First-principles data

| crystal | symmetry | theory | result |
|---|---|---|---|
| GdAl22O34 | P-1, No. 2 | r2SCAN | 45 component of the elastic stiffness tensor in Voigt notation -12.3 GPa; 46 component of the elastic stiffness tensor in Voigt notation 3.4 GPa; 56 component of the elastic stiffness tensor in Voigt notation -13.1 GPa |
| MgMnRu2C | P4/mmm, No. 123 | r2SCAN | density of states at the Fermi level 0.59 per eV per atom |
| MgTaRu2 | P4/mmm, No. 123 | r2SCAN | imaginary part of the interband dielectric function at 3 eV 20; imaginary part of the interband dielectric function at 5 eV 15 |
| MgAu3Ge | P-1, No. 2 | r2SCAN | total DOS at the Fermi energy calculated with SOC 0.24 per eV per atom |